First-principles data

Task: estimate the rev-vdW-DF2 result for SiH₃SiH₂SiH₂ adsorbed on Co/Si-terminated CoSi(100) precovered with 1.9 (EtCp) per nm² (in-plane cell area 1.56 nm²).
Answer: closest Si(ads)–Co(surf) contact 2.25 Å, minimum Si-Si bond length between adsorbate and surface 2.43 Å, closest H(ads)–Co(surf) contact 1.53 Å, d_max(Si-H) within the adsorbate 1.88 Å and largest Si-Si bond length inside the adsorbate 2.65 Å